Calculations on the lanthanum cobalt iridium germanide La2CoIr3Ge4 in P-4m2, #115 with r²SCAN yield a number of 5d electrons per lanthanum atom in filled states of 2.1, a DOS-weighted average of E − EF over occupied La 5d states of -2.87 eV, a number of 4f electrons per lanthanum atom in filled states of 0.2, a DOS-weighted average of E − EF over occupied La 4f states of -1.87 eV, a number of 3d electrons per cobalt atom in filled states of 7.9 and a DOS-weighted average of E − EF over occupied Co 3d states of -1.76 eV.